First-principles data

G0W0 from r2SCAN, with spin-orbit coupling where it matters, averaged at 300 K, over all directions gives orthorhombic SiC (carborundum) [Pbca] an average hole effective mass (G0W0) of 0.81 m₀. Experiment gives SiC (α, P63mc) a hole mass of 1 m_e (weighted average).